First-principles data

a free-standing (011) film of 5 cation layers cut from polar orthorhombic (Pmn21) HfO2, indexed on a 3.4 × 5.1 × 3.8 Å cell, with 1 × (F⁻ added on the positive face and O replaced by F on the negative face) per 43 Å² cell / PBEsol on r²SCAN+rVV10 geometries (remark: not checked against measurements) / E_rel of the parent crystal (reference: bulk monoclinic P21/c): 115.1 meV per cation